Calculated properties

According to DFT-PBEsol, hexagonal ZnTe (P63mc) (+1% uniaxial strain along [11-20]) has an average electron effective mass of 0.09 m0. When unstrained ZnTe (phase not stated) is measured, the electron mass is 0.124 m_e (1.5 K, polaron mass).

At the DFT-r2SCAN level, KZnAs (P63/mmc) (on the lattice of RbZnAs) shows an average electron effective mass of 0.07 m0.

According to DFT-PBEsol, Cu2SrO2 (I41/amd) (+3% biaxial strain in the (100) plane, other dimensions held) has an average electron effective mass of 1.40 m0.

At the DFT-PBEsol level, KH2PO3Se (Cm) shows an average electron effective mass of 0.43 m0.

According to sX-LDA, C10H8Br2Cl2N2Pd (P-1) (at 2 GPa) (remark: doubtful) has an average electron effective mass of 4.76 m0.

According to rMGGAC, RbBrCl2 (R-3m) (-1% biaxial strain in the (0001) plane) has an average electron effective mass of 1.43 m0.

According to DFT-HSE06, 36H-SiC (+3% uniaxial strain along [0001]) has an average electron effective mass of 0.53 m0. Experimentally, unstrained SiC (α, wurtzite, P63mc) has an electron mass of 0.6 m_e.

At the TASK level, Se2S (P1) (-2.4% biaxial strain in the (001) plane) shows an average electron effective mass of 0.53 m0.

According to r2SCAN+D3(BJ), C4H8N3O4As (P1) (at 2 GPa) (remark: doubtful) has an average electron effective mass of 2.35 m0.

According to DFT (LDA), C6H10INO2 (P-1) (at 4 GPa) has an average electron effective mass of 2.63 m0.

According to rev-vdW-DF2, ScCuTe2 (P-4m2) has an average electron effective mass of 1.28 m0.

According to DFT-r2SCAN, orthorhombic TaLaO4 has an average electron effective mass of 1.52 m0.